Computed values

[r²SCAN] Sn4SSe2Te (space group Pmmm, No. 47): bulk modulus = 53 GPa